Task: estimate the MACE-MPA-0 (machine-learned potential) result for TiZrHfO6 (I4mm).
Answer: formation energy per atom -3.32 eV per atom

Q: What does r2SCAN give for Hg3MgS2Se2 (R3m) (on the lattice of MgCd3S2Se2)?
A: The shear modulus (VRH average) is 14.29 GPa, the Young's modulus (Voigt–Reuss–Hill average) is 39.67 GPa, the elastic constant C11 is 82.08 GPa, the elastic constant C12 is 48.29 GPa, the elastic constant C13 is 44.48 GPa and the elastic constant C33 is 90.83 GPa.

Q: What does LDA give for Ti2VMoS8 (Pmm2)?
A: The calculated energy gap is 0.00 eV.

Task: estimate the HSE06 result for ZrCr3Al2C2 (P3m1) (remark: without LO-TO splitting).
Answer: highest optical phonon frequency at Γ 702 cm-1

Q: What does HSE06 give for MnRuSr2O6 (P4/mbm)?
A: The net magnetic moment μ is 0.63 μ_B/atom.

Task: estimate the r2SCAN result for HfPd5 (Cmmm) (on the lattice of MoPd5).
Answer: mean distance to the closest neighbouring atom 2.744 Å and Hf-site bond length averaged over the 12 nearest neighbours 2.756 Å

Q: What does PBEsol give for TlKBr2 (R-3m)?
A: The lowest zone-center optical phonon frequency (negative if imaginary) is 44.49 cm-1, the average ε_∞ is 3.587, the long-wavelength index of refraction (isotropic average) is 1.894 and the n_e − n_o is -0.057.

Task: estimate the r2SCAN result for Rh2FeS4 (P-1) (+2% uniaxial strain along [001]).
Answer: net magnetic moment μ 0.00 μ_B/atom